intermetallic LiMg₂Pt₅ (space group No. 139) was studied in DFT-r2SCAN, where its ρλ along the worst axis equals 10.6 ×10⁻¹⁶ Ω m².
La5Zn4Ga (space group P4/mmm) was studied in DFT-r2SCAN, where its number of 5d electrons per lanthanum atom in filled states equals 2.6, its La 5d-band center vs. EF (occupied states) equals -1.59 eV, its number of 4f electrons per lanthanum atom in filled states equals 0.2, its La 4f-band center vs. EF (occupied states) equals -0.95 eV, its number of 3d electrons per zinc atom in filled states equals 9.9 and its Zn 3d-band center vs. EF (occupied states) equals -7.18 eV.
Tl2ReOCl5 (space group I4mm) was studied in r2SCAN+rVV10, where its energy separation between the two highest valence bands equals 1.56 eV.
intermetallic Ta₅Nb₂Fe (space group No. 55) was studied in DFT-r2SCAN, where its formation energy from the elements equals 0.0 eV atom⁻¹.
C₁₁H₁₁NO₅Zn (space group No. 2) was studied in r2SCAN+rVV10, where its effective mass of holes in the [101] direction equals 4.3 mₑ.
Within DFT-r2SCAN, intermetallic Mg₂NiCu₄Zn (space group No. 123) is found to have a minimum magnesium–copper bond distance d_min of 2.59 angstrom, a minimum nickel–copper bond distance d_min of 2.59 angstrom and a minimum copper–zinc bond distance d_min of 2.64 angstrom.
Ca₆O₅F (space group No. 12) was studied in DFT-r2SCAN, where its imaginary part of the interband dielectric function at 0.5 eV equals 1.1, its imaginary part of the interband dielectric function at 0.75 eV equals 0.45, its imaginary part of the interband dielectric function at 1 eV equals 0.30, its imaginary part of the interband dielectric function at 1.25 eV equals 0.20, its imaginary part of the interband dielectric function at 1.5 eV equals 0.12 and its imaginary part of the interband dielectric function at 2 eV equals 0.15.
Ag(AsF₆)₂ (space group No. 2) was studied in r2SCAN+rVV10, where its net spin moment equals 0.1 Bohr magnetons per atom.